Computed values

At the PBE level, the Ga₂O₃ (11-20) surface in R-3 (10.2 Å film) shows an average nearest-neighbor distance ⟨d_NN⟩ of 1.855 Å, a film thickness (nucleus to nucleus) of 10.30 Å and a smallest interatomic separation of 1.787 Å. At the r2SCAN level, the (0001) surface of ZnAg3 in P63/mmc (4.6 Å film) shows an average nearest-neighbor distance ⟨d_NN⟩ of 2.789 Å, a film thickness (nucleus to nucleus) of 2.379 Å and a smallest interatomic separation of 2.789 Å. According to PBE, the orthorhombic NiGe (010) surface in Pnma (7.0 Å film) has an average nearest-neighbor distance ⟨d_NN⟩ of 2.348 Å, a film thickness (nucleus to nucleus) of 5.270 Å and a smallest interatomic separation of 2.335 Å. According to PBEsol, the Pb₂SSe (11-20) surface in R-3m (8.5 Å film) has an average nearest-neighbor distance ⟨d_NN⟩ of 2.758 Å, a film thickness (nucleus to nucleus) of 6.296 Å and a smallest interatomic separation of 2.723 Å. At the PBE+D3(BJ) level, a nanosheet of WSeTe in R3m (3 layers) shows an average nearest-neighbor distance ⟨d_NN⟩ of 2.604 Å, a thickness between the outermost atoms of 16.76 Å and a mean interlayer distance of 6.624 Å. At the PBEsol level, the Mg₂ZnO₃ (001) surface in Immm (4.5 Å film) shows an average nearest-neighbor distance ⟨d_NN⟩ of 2.075 Å, a film thickness (nucleus to nucleus) of 2.984 Å and a smallest interatomic separation of 2.036 Å. According to PBEsol, the CoF₂ (100) surface in P4₂/mnm (4.6 Å film) has an average nearest-neighbor distance ⟨d_NN⟩ of 1.948 Å, a film thickness (nucleus to nucleus) of 4.171 Å and a smallest interatomic separation of 1.938 Å. At the PBEsol level, the (11-20) surface of wurtzite MgSe in P63mc (10.5 Å film) shows an average nearest-neighbor distance ⟨d_NN⟩ of 2.527 Å, a film thickness (nucleus to nucleus) of 8.732 Å and a smallest interatomic separation of 2.488 Å. According to PBEsol, the PdNi₃ (010) surface in P2₁/m (5.4 Å film) has an average nearest-neighbor distance ⟨d_NN⟩ of 2.419 Å, a film thickness (nucleus to nucleus) of 3.808 Å and a smallest interatomic separation of 2.373 Å. According to r2SCAN, the (100) surface of Mg3Zn2O5 in C2/m (8.6 Å film) has an average nearest-neighbor distance ⟨d_NN⟩ of 1.971 Å, a film thickness (nucleus to nucleus) of 7.558 Å and a smallest interatomic separation of 1.883 Å. At the PBEsol level, the PdNiIn₃ (11-20) surface in P3m1 (8.9 Å film) shows an average nearest-neighbor distance ⟨d_NN⟩ of 2.636 Å, a film thickness (nucleus to nucleus) of 6.946 Å and a smallest interatomic separation of 2.552 Å. At the PBE level, a nanosheet of Hf₃ZrSe₄Te₄ shows an average nearest-neighbor distance ⟨d_NN⟩ of 2.754 Å, a thickness between the outermost atoms of 3.365 Å, an a-axis length of 7.727 Å, an average bond length from Hf to its 6 closest atoms of 2.792 Å and an average bond length from Zr to its 6 closest atoms of 2.811 Å. At the LDA level, the ZnTiMoO₆ (010) surface in Cm (3.7 Å film) shows an average nearest-neighbor distance ⟨d_NN⟩ of 1.792 Å, a film thickness (nucleus to nucleus) of 2.378 Å and a smallest interatomic separation of 1.713 Å. According to LDA, the Nb₂W₃Mo₂ (100) surface in C2/m (9.9 Å film) has an average nearest-neighbor distance ⟨d_NN⟩ of 2.659 Å, a film thickness (nucleus to nucleus) of 8.904 Å and a smallest interatomic separation of 2.633 Å. According to PBE, the (110) surface of AuGa2 in Fm-3m (6.6 Å film) has an average nearest-neighbor distance ⟨d_NN⟩ of 2.684 Å, a film thickness (nucleus to nucleus) of 4.577 Å and a smallest interatomic separation of 2.666 Å. At the PBE level, the (11-20) surface of GaAlNAs in P3m1 (7.2 Å film) shows an average nearest-neighbor distance ⟨d_NN⟩ of 2.014 Å, a film thickness (nucleus to nucleus) of 6.690 Å and a smallest interatomic separation of 1.815 Å. According to PBEsol, the Ta₂RuCo (110) surface in P4/mmm (4.3 Å film) has an average nearest-neighbor distance ⟨d_NN⟩ of 2.466 Å, a film thickness (nucleus to nucleus) of 2.127 Å and a smallest interatomic separation of 2.426 Å. At the PBEsol level, the PdAuSn₈ (010) surface in C222 (11.6 Å film) shows an average nearest-neighbor distance ⟨d_NN⟩ of 2.767 Å, a film thickness (nucleus to nucleus) of 8.579 Å and a smallest interatomic separation of 2.725 Å. At the PBEsol level, the (100) surface of CaIn in I4/mmm (7.3 Å film) shows an average nearest-neighbor distance ⟨d_NN⟩ of 3.143 Å, a film thickness (nucleus to nucleus) of 6.570 Å and a smallest interatomic separation of 2.973 Å. According to PBE+D3(BJ), a nanosheet of In₂GaSe₂S in Cm (2 layers) has an average nearest-neighbor distance ⟨d_NN⟩ of 2.526 Å, a thickness between the outermost atoms of 13.62 Å and a mean interlayer distance of 8.174 Å. At the PBE+D3(BJ) level, a nanosheet of Sc₂Te₃ in R-3m (1 layer) shows an average nearest-neighbor distance ⟨d_NN⟩ of 2.864 Å, a thickness between the outermost atoms of 6.904 Å and an a-axis length of 4.078 Å. At the PBE level, the (11-20) surface of NaBiTe2 in R-3m (6.8 Å film) shows an average nearest-neighbor distance ⟨d_NN⟩ of 3.126 Å, a film thickness (nucleus to nucleus) of 4.598 Å and a smallest interatomic separation of 3.030 Å. At the PBEsol level, the (11-20) surface of AlGaN2 in P3m1 (6.3 Å film) shows an average nearest-neighbor distance ⟨d_NN⟩ of 1.846 Å, a film thickness (nucleus to nucleus) of 4.841 Å and a smallest interatomic separation of 1.781 Å. According to PBEsol, the CoCuSi₄ (11-20) surface in R-3m (3.9 Å film) has an average nearest-neighbor distance ⟨d_NN⟩ of 2.314 Å, a film thickness (nucleus to nucleus) of 2.310 Å and a smallest interatomic separation of 2.290 Å. According to PBEsol, the (100) surface of Rb2CdCl4 in I4/mmm (7.8 Å film) has an average nearest-neighbor distance ⟨d_NN⟩ of 2.745 Å, a film thickness (nucleus to nucleus) of 5.593 Å and a smallest interatomic separation of 2.517 Å. According to PBE, the WAlN₂ (11-20) surface in P3m1 (4.5 Å film) has an average nearest-neighbor distance ⟨d_NN⟩ of 1.877 Å, a film thickness (nucleus to nucleus) of 3.239 Å and a smallest interatomic separation of 1.833 Å. According to PBE, the (110) surface of TaTiRu2 in P4/mmm (6.6 Å film) has an average nearest-neighbor distance ⟨d_NN⟩ of 2.655 Å, a film thickness (nucleus to nucleus) of 4.486 Å and a smallest interatomic separation of 2.603 Å. At the PBEsol level, the SnP (100) surface in I4mm (11.5 Å film) shows an average nearest-neighbor distance ⟨d_NN⟩ of 2.592 Å, a film thickness (nucleus to nucleus) of 9.398 Å and a smallest interatomic separation of 2.560 Å. At the rev-vdW-DF2 level, a nanosheet of BAs in P6₃/mmc (3 layers) shows an average nearest-neighbor distance ⟨d_NN⟩ of 1.956 Å, a thickness between the outermost atoms of 7.320 Å and a mean interlayer distance of 3.656 Å. According to PBE+D3(BJ), a nanosheet of 1T-SnSe₂ in P-3m1 (2 layers) has an average nearest-neighbor distance ⟨d_NN⟩ of 2.729 Å, a thickness between the outermost atoms of 9.203 Å and a mean interlayer distance of 6.007 Å. At the LDA level, the (100) surface of YAg2 in I4/mmm (9.1 Å film) shows an average nearest-neighbor distance ⟨d_NN⟩ of 2.890 Å, a film thickness (nucleus to nucleus) of 7.267 Å and a smallest interatomic separation of 2.866 Å. At the PBEsol level, the (010) surface of Ba2SrSi6 in C2/m (6.0 Å film) shows an average nearest-neighbor distance ⟨d_NN⟩ of 2.723 Å, a film thickness (nucleus to nucleus) of 4.738 Å and a smallest interatomic separation of 2.359 Å.